amorphous HfO2 with 6.7 OH per nm², reaction [C5H7O2]* + Hf(OtBu)4 → OtBu* + [C5H7O2]Hf(OtBu)3* (Hf(OtBu)4 = tetrakis(tert-butoxo)hafnium) at a full inhibitor layer of acetylacetone (enol) (bound by Hacac + OH* → C5H7O2* + H2O; 3.3 per nm²), 1.19 nm² cell, gas at 10 Pa by transition-state theory on rev-vdW-DF2//r2SCAN+rVV10 (remark: not checked against measurements; a higher saddle may lie on the way; an unconfirmed saddle; one patch of a glass that a learned potential made; with estimated vibrations) => log10 of the reaction probability per collision (250 °C) -39.1